Hf7Sn8GeO32 (Fmmm), (011) surface; r2SCAN; γ_surf 1.4 J/m^2